- BaNi₂PAs (P4mm), -1.6% uniaxial strain along [110]: PBE near-Fermi-level density of states (DOS, window half-width ≈ 0.2 eV) 0.787 states/eV per atom, spin polarisation in the vicinity of the Fermi level -44.86 %, largest local magnetic moment (spin contribution) 0.230 Bohr magnetons, ΔE vs. the undeformed cell 0.995 meV/atom, uniaxial stress (tension positive) -1.007 GPa